Calculated properties

| Crystal | Space group | Case | Theory | Calculated maximum gap around the Fermi energy [eV] | Calculated energy gap between occupied and unoccupied states [eV] |
|---|---|---|---|---|---|
| InGa3Al2P2As4 | P1 | neutral Al vacancy (site 3 of 4), 24-atom cell | PBE+D4 | 0.951 | 0.000 |